Simulation summary

compound; system; theory; remark; result
oxidation of the Ge–Si bond in Ge(OSiH3)3-SiH3 (a cluster model of native-oxide-covered SiGe) by aqueous peracetic acid; 3 further explicit waters, etchant at 1 mol/L, multistep oxidation; ωB97M-V/SMD//B3LYP-D4; this method missed its lab check; "electronic energy of the reactant complex relative to the separated reactants -45.6 kJ/mol; electronic energy of the first intermediate relative to the separated reactants (with the bond whole) -41.7 kJ/mol; electronic energy of the second transition state relative to the separated reactants (Ge-Si breaks and H transfer) -33.0 kJ/mol; electronic energy of the second intermediate relative to the separated reactants (with the bond broken and nothing in its place) -72.6 kJ/mol; electronic energy of the third transition state relative to the separated reactants (2 Ge-O bonds form and O-O breaks) -12.2 kJ/mol; electronic energy of the product complex relative to the separated reactants -493.1 kJ/mol"
the aqueous cleavage of the Si-Si bond of Si(SiH3)2(OH)-SiH3 (a cluster model of silicon) by acid hydrolysis with H3O⁺; 3 further explicit waters, etchant at 1 mol/L, direct path with no adduct; ωB97M-V/SMD//B3LYP-D4; "this method missed its lab check; probably too high, as the hydronium must stay beside the bond"; "electronic energy of the reactant complex relative to the separated reactants -33.6 kJ/mol; electronic energy of the transition state relative to the separated reactants (Si-O forms, Si-Si breaks and 3 H transfers) 92.7 kJ/mol; electronic energy of the product complex relative to the separated reactants -104.3 kJ/mol"
Sn–O bond scission in Sn(OH)3-OSn(OH)3, a molecular model of SnO2, via acidic hydrolysis with H3O⁺ in water; no further explicit waters, etchant at 1 mol/L, hydrolysis; ωB97M-V/SMD//B3LYP-D4; "this method missed its lab check; includes the metal's uptake of water; the metal may hold too few waters; with so few waters the separated reactants lie too high, so the etchant seems too reactive; forms with a further bridge, which can be much lower, were left out"; "electronic energy of the reactant complex relative to the separated reactants -109.6 kJ/mol; electronic energy of the transition state relative to the separated reactants (Sn-O breaks and H transfer) -54.6 kJ/mol; electronic energy of the product complex relative to the separated reactants -61.9 kJ/mol"
aqueous reaction Si(NHSiH3)(OH)2-NHSiH3 + F⁻ (Si–N cleavage, SiN_x cluster model); 3 further explicit waters, etchant at 1 mol/L, associative path; ωB97M-V/SMD//B3LYP-D4; this method missed its lab check; "electronic energy of the reactant complex relative to the separated reactants -60.0 kJ/mol; electronic energy of the first transition state relative to the separated reactants (Si-F forms) -36.2 kJ/mol; electronic energy of the first intermediate relative to the separated reactants (adduct) -59.7 kJ/mol; electronic energy of the second transition state relative to the separated reactants (H transfer) -16.2 kJ/mol; electronic energy of the second intermediate relative to the separated reactants (adduct) -22.8 kJ/mol; electronic energy of the third transition state relative to the separated reactants (Si-N breaks and H transfer) -12.7 kJ/mol"
the aqueous cleavage of the Si-N bond of Si(OH)3-N(SiH3)2 (a cluster model of silicon nitride) by water (helped by NH3); 3 further explicit waters, etchant at 1 mol/L, associative path; ωB97M-V/SMD//B3LYP-D4; this method missed its lab check; "electronic energy of the reactant complex relative to the separated reactants -52.1 kJ/mol; electronic energy of the first transition state relative to the separated reactants (Si-O forms and H transfer) -9.2 kJ/mol; electronic energy of the intermediate relative to the separated reactants (adduct) -35.9 kJ/mol; electronic energy of the second transition state relative to the separated reactants (Si-N breaks and H transfer) 6.6 kJ/mol; electronic energy of the product complex relative to the separated reactants -69.8 kJ/mol"
HF-induced splitting of GeH2(SiH3)-SiH3 (SiGe model cluster) at its Ge–Si bond under aqueous conditions; 3 further explicit waters, etchant at 1 mol/L, direct path with no adduct; ωB97M-V/SMD//B3LYP-D4; this method missed its lab check; "electronic energy of the reactant complex relative to the separated reactants -17.5 kJ/mol; electronic energy of the transition state relative to the separated reactants (Ge-F forms, Ge-O forms, Ge-Si breaks and H transfer) 142.9 kJ/mol; electronic energy of the product complex relative to the separated reactants -23.3 kJ/mol"
Ge(OH)3-NH2 + H3O⁺ acid hydrolysis reaction (aq, Ge–N cleavage, cluster model of oxidized Ge nitride surface); 3 further explicit waters, etchant at 1 mol/L, associative path; ωB97M-V/SMD//B3LYP-D4; this method missed its lab check; "electronic energy of the reactant complex relative to the separated reactants -85.3 kJ/mol; electronic energy of the first transition state relative to the separated reactants (Ge-O forms) -79.5 kJ/mol; electronic energy of the first intermediate relative to the separated reactants (adduct) -105.5 kJ/mol; electronic energy of the second transition state relative to the separated reactants (H transfer) -88.1 kJ/mol; electronic energy of the second intermediate relative to the separated reactants (adduct) -90.4 kJ/mol; electronic energy of the third transition state relative to the separated reactants (Ge-N breaks) -50.4 kJ/mol"
the aqueous cleavage of the In-O bond of InF2(H2O)-OIn(OH)2(H2O) (a cluster model of In2O3) by F⁻; 3 further explicit waters, etchant at 1 mol/L, a path on which the metal first binds the new group; ωB97M-V/SMD//B3LYP-D4; "this method missed its lab check; includes the metal's uptake of water; the metal may hold too few waters; forms with a further bridge, which can be much lower, were left out"; "electronic energy of the reactant complex relative to the separated reactants -141.2 kJ/mol; electronic energy of the first transition state relative to the separated reactants (In-F forms) -115.9 kJ/mol; electronic energy of the intermediate relative to the separated reactants (with the bond whole and a new group other than water on the metal) -162.8 kJ/mol; electronic energy of the second transition state relative to the separated reactants (In-O breaks) -113.4 kJ/mol; electronic energy of the product complex relative to the separated reactants -113.8 kJ/mol"
the aqueous cleavage of the Si-Si bond of SiH2(OH)-Si(GeH3)3 (a cluster model of SiGe) by water; 3 further explicit waters, in pure water, direct path with no adduct; ωB97M-V/SMD//B3LYP-D4; this method missed its lab check; "electronic energy of the reactant complex relative to the separated reactants -39.0 kJ/mol; electronic energy of the first transition state relative to the separated reactants (Si-O forms, Si-Si breaks and 2 H transfers) 32.1 kJ/mol; electronic energy of the intermediate relative to the separated reactants (with the bond broken and a new group on the center) 4.3 kJ/mol; electronic energy of the second transition state relative to the separated reactants (H transfer) 11.3 kJ/mol; electronic energy of the product complex relative to the separated reactants -120.6 kJ/mol"
the aqueous cleavage of the Si-C bond of Si(OH)3-CH2SiH3 (a cluster model of SiC or SiCO) by water; 3 further explicit waters, in pure water, associative path; ωB97M-V/SMD//B3LYP-D4; this method missed its lab check; "electronic energy of the reactant complex relative to the separated reactants -42.8 kJ/mol; electronic energy of the first transition state relative to the separated reactants (Si-O forms and 2 H transfers) 49.7 kJ/mol; electronic energy of the intermediate relative to the separated reactants (adduct) 44.5 kJ/mol; electronic energy of the second transition state relative to the separated reactants (Si-C breaks and 2 H transfers) 130.8 kJ/mol; electronic energy of the product complex relative to the separated reactants -116.1 kJ/mol"
Si–O bond rupture in Si(OH)3-OH on reaction with NH3 in aqueous medium; 3 further explicit waters, etchant at 1 mol/L, associative path; ωB97M-V/SMD//B3LYP-D4; this method missed its lab check; "electronic energy of the reactant complex relative to the separated reactants -50.0 kJ/mol; electronic energy of the first transition state relative to the separated reactants (Si-N forms) -16.0 kJ/mol; electronic energy of the first intermediate relative to the separated reactants (adduct) -34.0 kJ/mol; electronic energy of the second transition state relative to the separated reactants (2 H transfers) 34.7 kJ/mol; electronic energy of the second intermediate relative to the separated reactants (adduct) 30.5 kJ/mol; electronic energy of the third transition state relative to the separated reactants (Si-O breaks and H transfer) 36.4 kJ/mol"
aqueous oxidation of the Si-Si bond of SiH2(OH)-Si(GeH3)3 (a cluster model of SiGe) by peracetic acid; 3 further explicit waters, etchant at 1 mol/L, multistep oxidation; ωB97M-V/SMD//B3LYP-D4; this method missed its lab check; "electronic energy of the reactant complex relative to the separated reactants -40.3 kJ/mol; electronic energy of the first transition state relative to the separated reactants (Si-O forms and 2 H transfers) -4.6 kJ/mol; electronic energy of the intermediate relative to the separated reactants (adduct) -7.9 kJ/mol; electronic energy of the second transition state relative to the separated reactants (Si-O forms, Si-Si breaks and O-O breaks) 8.5 kJ/mol; electronic energy of the product complex relative to the separated reactants -564.8 kJ/mol"
Si-O bond breaking by H2O, with assistance from NH3, in the water-solvated SiF3-OSi(OH)3 cluster model of SiO2; 3 further explicit waters, etchant at 1 mol/L, associative path; ωB97M-V/SMD//B3LYP-D4; this method missed its lab check; "electronic energy of the reactant complex relative to the separated reactants -68.8 kJ/mol; electronic energy of the first transition state relative to the separated reactants (Si-O forms) -57.6 kJ/mol; electronic energy of the first intermediate relative to the separated reactants (adduct) -74.6 kJ/mol; electronic energy of the second transition state relative to the separated reactants (2 H transfers) -61.5 kJ/mol; electronic energy of the second intermediate relative to the separated reactants (adduct) -134.1 kJ/mol; electronic energy of the third transition state relative to the separated reactants (Si-O forms) -100.3 kJ/mol"
Si-O bond breaking by H2O, with assistance from NH3, in the water-solvated SiF3-OSiH3 cluster model of SiO2; 3 further explicit waters, etchant at 1 mol/L, associative path; ωB97M-V/SMD//B3LYP-D4; this method missed its lab check; "electronic energy of the reactant complex relative to the separated reactants -30.5 kJ/mol; electronic energy of the first intermediate relative to the separated reactants (adduct) -51.7 kJ/mol; electronic energy of the second transition state relative to the separated reactants (2 H transfers) -49.5 kJ/mol; electronic energy of the second intermediate relative to the separated reactants (adduct) -115.6 kJ/mol; electronic energy of the third transition state relative to the separated reactants (Si-O forms) -85.4 kJ/mol; electronic energy of the third intermediate relative to the separated reactants (adduct) -98.5 kJ/mol"
HF-induced splitting of In(OH)2(H2O)-PH2 (InP model cluster) at its In–P bond under aqueous conditions; no further explicit waters, etchant at 1 mol/L, a path on which the metal first binds the new group; ωB97M-V/SMD//B3LYP-D4; "this method missed its lab check; includes the metal's uptake of water; the metal may hold too few waters"; "electronic energy of the reactant complex relative to the separated reactants -72.1 kJ/mol; electronic energy of the first transition state relative to the separated reactants (2 H transfers) 26.6 kJ/mol; electronic energy of the first intermediate relative to the separated reactants (with the bond whole and no new group other than water on the metal) -7.3 kJ/mol; electronic energy of the second transition state relative to the separated reactants (In-F forms and H transfer) 3.7 kJ/mol; electronic energy of the second intermediate relative to the separated reactants (with the bond whole and a new group other than water on the metal) -43.1 kJ/mol; electronic energy of the third transition state relative to the separated reactants (In-P breaks) -21.8 kJ/mol"
rupture of the Hf–O linkage of Hf(OH)3-OHf(OH)3 (a molecular model of HfO2) in water on attack by HO2⁻ (whose O–O linkage stays intact); 3 further explicit waters, etchant at 1 mol/L, a path on which the metal first binds the new group; ωB97M-V/SMD//B3LYP-D4; "this method missed its lab check; includes the metal's uptake of water; the metal may hold too few waters; forms with a further bridge, which can be much lower, were left out"; "electronic energy of the reactant complex relative to the separated reactants -195.3 kJ/mol; electronic energy of the first transition state relative to the separated reactants (Hf-O forms) -187.7 kJ/mol; electronic energy of the first intermediate relative to the separated reactants (with the bond whole and a new group other than water on the metal) -216.5 kJ/mol; electronic energy of the second transition state relative to the separated reactants (H transfer) -216.4 kJ/mol; electronic energy of the second intermediate relative to the separated reactants (with the bond whole and a new group other than water on the metal) -220.3 kJ/mol; electronic energy of the third transition state relative to the separated reactants (Hf-O breaks) -167.8 kJ/mol"
Si–H bond cleavage in SiH3-H by HF in aqueous solution; 3 further explicit waters, etchant at 1 mol/L, associative path; ωB97M-V/SMD//B3LYP-D4; this method missed its lab check; "electronic energy of the reactant complex relative to the separated reactants -9.6 kJ/mol; electronic energy of the first transition state relative to the separated reactants (Si-F forms and 2 H transfers) 37.4 kJ/mol; electronic energy of the intermediate relative to the separated reactants (adduct) 36.1 kJ/mol; electronic energy of the second transition state relative to the separated reactants (Si-H breaks and H transfer) 46.7 kJ/mol; electronic energy of the product complex relative to the separated reactants -69.9 kJ/mol"
reaction of HF with the Si native oxide cluster model Si(OSiH3)3-H in water, breaking the Si–H bond; 3 further explicit waters, etchant at 1 mol/L, associative path; ωB97M-V/SMD//B3LYP-D4; this method missed its lab check; "electronic energy of the reactant complex relative to the separated reactants -28.4 kJ/mol; electronic energy of the first transition state relative to the separated reactants (Si-F forms and H transfer) -5.8 kJ/mol; electronic energy of the intermediate relative to the separated reactants (adduct) -15.7 kJ/mol; electronic energy of the second transition state relative to the separated reactants (Si-H breaks and 2 H transfers) 26.6 kJ/mol; electronic energy of the product complex relative to the separated reactants -106.8 kJ/mol"
Si–O bond-breaking reaction in NH3-assisted aqueous hydrolysis of a low-k organosilicate, modeled by the Si(OSiH3)2(CH3)-OSiH3 cluster; 3 further explicit waters, etchant at 1 mol/L, associative path; ωB97M-V/SMD//B3LYP-D4; this method missed its lab check; "electronic energy of the reactant complex relative to the separated reactants -35.0 kJ/mol; electronic energy of the first transition state relative to the separated reactants (Si-O forms and H transfer) 2.9 kJ/mol; electronic energy of the intermediate relative to the separated reactants (adduct) -28.0 kJ/mol; electronic energy of the second transition state relative to the separated reactants (Si-O breaks) -6.8 kJ/mol; electronic energy of the product complex relative to the separated reactants -39.6 kJ/mol"
aqueous cleavage of the Si-N bond of Si(NH2)2(OH)-NHSiH3 (a cluster model of silicon nitride) by acetic acid; 3 further explicit waters, etchant at 1 mol/L, associative path; ωB97M-V/SMD//B3LYP-D4; this method missed its lab check; "electronic energy of the reactant complex relative to the separated reactants -56.1 kJ/mol; electronic energy of the first transition state relative to the separated reactants (Si-O forms) -28.4 kJ/mol; electronic energy of the first intermediate relative to the separated reactants (adduct) -65.5 kJ/mol; electronic energy of the second transition state relative to the separated reactants (H transfer) -45.2 kJ/mol; electronic energy of the second intermediate relative to the separated reactants (adduct) -78.0 kJ/mol; electronic energy of the third transition state relative to the separated reactants (H transfer) -72.3 kJ/mol"
reaction Si(GeH3)(OH)2-GeH3 + HO2⁻ (aq, Si-Ge cleavage, anion O-O bond kept, SiGe cluster model); 3 further explicit waters, etchant at 1 mol/L, associative path; ωB97M-V/SMD//B3LYP-D4; this method missed its lab check; "electronic energy of the reactant complex relative to the separated reactants -82.1 kJ/mol; electronic energy of the first transition state relative to the separated reactants (Si-O forms) -52.7 kJ/mol; electronic energy of the first intermediate relative to the separated reactants (adduct) -77.2 kJ/mol; electronic energy of the second transition state relative to the separated reactants (Si-Ge breaks) -69.4 kJ/mol; electronic energy of the second intermediate relative to the separated reactants (with the bond broken and a new group on the center) -85.8 kJ/mol; electronic energy of the third transition state relative to the separated reactants (H transfer) -59.9 kJ/mol"
Si–Si bond oxidation in SiH(SiH3)(OH)-SiH3 (Si cluster model) by aqueous HO2⁻; 3 further explicit waters, etchant at 1 mol/L, multistep oxidation; ωB97M-V/SMD//B3LYP-D4; this method missed its lab check; "electronic energy of the reactant complex relative to the separated reactants -68.5 kJ/mol; electronic energy of the first transition state relative to the separated reactants (Si-O forms) -49.7 kJ/mol; electronic energy of the intermediate relative to the separated reactants (adduct) -64.9 kJ/mol; electronic energy of the second transition state relative to the separated reactants (Si-O forms, Si-Si breaks, O-O breaks and H transfer) -46.8 kJ/mol; electronic energy of the product complex relative to the separated reactants -599.5 kJ/mol"
scission of the Si-N bond of Si(OH)3-NHSi(OH)3 (a Si3N4 model cluster) by HF2⁻ in aqueous solution; 3 further explicit waters, etchant at 1 mol/L, associative path; ωB97M-V/SMD//B3LYP-D4; this method missed its lab check; "electronic energy of the reactant complex relative to the separated reactants -73.3 kJ/mol; electronic energy of the first transition state relative to the separated reactants (Si-F forms) -42.5 kJ/mol; electronic energy of the intermediate relative to the separated reactants (adduct) -106.4 kJ/mol; electronic energy of the second transition state relative to the separated reactants (Si-N breaks) -89.9 kJ/mol; electronic energy of the product complex relative to the separated reactants -122.0 kJ/mol"
the aqueous cleavage of the Ge-Ge bond of GeH(GeH3)(SiH3)-GeH3 (a cluster model of SiGe) by OH⁻; 3 further explicit waters, etchant at 1 mol/L, direct path with no adduct; ωB97M-V/SMD//B3LYP-D4; this method missed its lab check; "electronic energy of the reactant complex relative to the separated reactants -24.8 kJ/mol; electronic energy of the first transition state relative to the separated reactants (Ge-O forms, Ge-Ge breaks and H transfer) 30.2 kJ/mol; electronic energy of the intermediate relative to the separated reactants (with the bond broken and a new group on the center) 25.5 kJ/mol; electronic energy of the second transition state relative to the separated reactants (H transfer) 67.4 kJ/mol; electronic energy of the product complex relative to the separated reactants -3.3 kJ/mol"
the aqueous cleavage of the Sc-O bond of ScF2(H2O)-OSc(OH)2(H2O) (a cluster model of Sc2O3) by OH⁻; 3 further explicit waters, etchant at 1 mol/L, hydrolysis; ωB97M-V/SMD//B3LYP-D4; "this method missed its lab check; includes the metal's uptake of water; the metal may hold too few waters; forms with a further bridge, which can be much lower, were left out"; "electronic energy of the reactant complex relative to the separated reactants -199.5 kJ/mol; electronic energy of the transition state relative to the separated reactants (Sc-O breaks) -153.0 kJ/mol; electronic energy of the product complex relative to the separated reactants -154.7 kJ/mol"
aqueous reaction in which H2SO4 breaks the Sn-O bond of the Sn(CH3)(OH)2-OSn(OH)2CH3 cluster (a model for a tin-oxo metal oxide resist); 3 further explicit waters, etchant at 1 mol/L, its parts already together, a path on which the metal first binds the new group; ωB97M-V/SMD//B3LYP-D4; "this method missed its lab check; includes the metal's uptake of water; the metal may hold too few waters; forms with a further bridge, which can be much lower, were left out"; "electronic energy of the reactant complex relative to the separated reactants -135.0 kJ/mol; electronic energy of the first transition state relative to the separated reactants (Sn-O forms) -129.0 kJ/mol; electronic energy of the intermediate relative to the separated reactants (with the bond whole and a new group other than water on the metal) -166.5 kJ/mol; electronic energy of the second transition state relative to the separated reactants (Sn-O breaks) -134.7 kJ/mol; electronic energy of the product complex relative to the separated reactants -134.2 kJ/mol"
Si-C bond-breaking step in wet etching of low-k SiCOH (modeled by the Si(CH3)3-CH3 cluster) by HF in water; 3 further explicit waters, etchant at 1 mol/L, direct path with no adduct; ωB97M-V/SMD//B3LYP-D4; this method missed its lab check; "electronic energy of the reactant complex relative to the separated reactants -18.1 kJ/mol; electronic energy of the first transition state relative to the separated reactants (H transfer) 119.5 kJ/mol; electronic energy of the intermediate relative to the separated reactants (with the bond whole) 112.6 kJ/mol; electronic energy of the second transition state relative to the separated reactants (Si-F forms and Si-C breaks) 117.3 kJ/mol; electronic energy of the product complex relative to the separated reactants -127.5 kJ/mol"
W–O bond cleavage in WO2(OH)-OWO2OH (a cluster model of WO3) by OH⁻ in aqueous solution; 4 further explicit waters, etchant at 1 mol/L, hydrolysis; ωB97M-V/SMD//B3LYP-D4; "this method missed its lab check; includes the metal's uptake of water; the metal may hold too few waters; forms with a further bridge, which can be much lower, were left out"; "electronic energy of the reactant complex relative to the separated reactants -214.2 kJ/mol; electronic energy of the transition state relative to the separated reactants (W-O breaks) -151.6 kJ/mol; electronic energy of the product complex relative to the separated reactants -164.9 kJ/mol"
aqueous SiH(SiH3)2-H + OH⁻ reaction (Si-H cleavage, Si cluster model); 1 further explicit water, etchant at 1 mol/L, associative path; ωB97M-V/SMD//B3LYP-D4; "this method missed its lab check; with so few waters the separated reactants lie too high, so the etchant seems too reactive"; "electronic energy of the reactant complex relative to the separated reactants -12.1 kJ/mol; electronic energy of the first transition state relative to the separated reactants (Si-O forms) -16.1 kJ/mol; electronic energy of the intermediate relative to the separated reactants (adduct) -42.2 kJ/mol; electronic energy of the second transition state relative to the separated reactants (Si-H breaks and H transfer) -0.3 kJ/mol; electronic energy of the product complex relative to the separated reactants -86.3 kJ/mol"
scission of the Si-N bond of Si(OH)3-NHSiH3 (a Si3N4 model cluster) by OH⁻ in aqueous solution; 3 further explicit waters, etchant at 1 mol/L, associative path; ωB97M-V/SMD//B3LYP-D4; this method missed its lab check; "electronic energy of the reactant complex relative to the separated reactants -85.7 kJ/mol; electronic energy of the first transition state relative to the separated reactants (Si-O forms) -36.6 kJ/mol; electronic energy of the first intermediate relative to the separated reactants (adduct) -71.1 kJ/mol; electronic energy of the second transition state relative to the separated reactants (H transfer) -33.1 kJ/mol; electronic energy of the second intermediate relative to the separated reactants (adduct) -51.3 kJ/mol; electronic energy of the third transition state relative to the separated reactants (Si-N breaks) -46.8 kJ/mol"
Si–O bond cleavage in Si(OH)3-OSi(OH)3 (a cluster model of SiO2) by OH⁻ in aqueous solution; 3 further explicit waters, etchant at 1 mol/L, associative path; ωB97M-V/SMD//B3LYP-D4; this method missed its lab check; "electronic energy of the reactant complex relative to the separated reactants -116.5 kJ/mol; electronic energy of the first transition state relative to the separated reactants (Si-O forms and H transfer) -71.1 kJ/mol; electronic energy of the intermediate relative to the separated reactants (adduct) -94.7 kJ/mol; electronic energy of the second transition state relative to the separated reactants (Si-O breaks) -74.5 kJ/mol; electronic energy of the product complex relative to the separated reactants -105.0 kJ/mol"
Si–Ge bond oxidation reaction between Si(GeH3)(OH)2-GeH3 (cluster representation of SiGe) and the aqueous H2O2/HCl system; 3 further explicit waters, etchant at 1 mol/L, its parts already together, multistep oxidation; ωB97M-V/SMD//B3LYP-D4; this method missed its lab check; "electronic energy of the reactant complex relative to the separated reactants -49.8 kJ/mol; electronic energy of the first transition state relative to the separated reactants (Si-O forms and H transfer) 2.3 kJ/mol; electronic energy of the intermediate relative to the separated reactants (adduct) -13.1 kJ/mol; electronic energy of the second transition state relative to the separated reactants (Ge-O forms, Si-Ge breaks, O-O breaks and H transfer) 41.2 kJ/mol; electronic energy of the product complex relative to the separated reactants -529.9 kJ/mol"